* monoclinic HfO2 in P21/c, interstitial Au, net spin 0 μB at charge +3 and 1 μB at charge +2: HISS (remark: one charge is never the lowest (negative U); such values missed their lab check) structural relaxation energy of the q = +3 state from the atomic positions of the q = +2 state 1.42 eV, HR factor, q = +3, starting at the q = +2 geometry 26, effective mode energy in charge state +3, one-dimensional +3/+2 configuration coordinate 49 meV, structural relaxation energy of the q = +2 state from the atomic positions of the q = +3 state 1.54 eV, HR factor, q = +2, starting at the q = +3 geometry 31, effective mode energy in charge state +2, one-dimensional +3/+2 configuration coordinate 45 meV